With DD-PBE0 on HSE06 geometries, we obtain for Mg on In's site next to Mo on In's site in bixbyite In2O3 (Ia-3) (charge +1, spin 1/2, on the In site with 6 O at a mean 2.18 Å and the In site with 6 O at a mean 2.19 Å, about C1 symmetry, nucleus: Mo with 6 O at 1.81 to 2.20 Å, part of the defect and with the most spin) (remark: transition-metal guests' couplings missed their lab check; the orbital term is left out, and may be large) an isotropic ⁹⁵Mo hyperfine coupling a of 91.8 MHz and an axial ⁹⁵Mo hyperfine coupling b (A∥ = a + 2b) of 34.8 MHz.
Calculations on the band of the antisymmetric N-H stretch of hydrogen-bonded NH2 bonded to Si (one mode per cell) at the reacting site after the step N-H* + HfCl4 → N-HfCl3* + HCl on β-Si3N4(10-10) with 4.5 NH2 and 4.5 NH per nm² (1.3 nm² cell) with r2SCAN+rVV10 (remark: not checked against measurements; the product may have lower forms) yield an infrared intensity (per cell, field normal to the surface) of 0.3 km/mol.